Computed values

Within r2SCAN, P$_{In}$ in zinc-blende indium phosphide (charge state 0) is found to have a Bader atomic charge at a single P site (distance to defect centre: 0.7 Å) of 0.00 e, a ⟨q$_{Bader}$⟩ over 3 P atoms at 2.2 Å from the defect centre of -0.57 e, a Bader atomic charge at a single P site (distance to defect centre: 2.9 Å) of -0.74 e, a ⟨q$_{Bader}$⟩ over 3 In atoms at 3.7 Å from the defect centre of 0.83 e, a ⟨q$_{Bader}$⟩ over 2 In atoms at 4.2 Å from the defect centre of 0.82 e and a ⟨q$_{Bader}$⟩ over 3 P atoms at 4.4 Å from the defect centre of -0.82 e.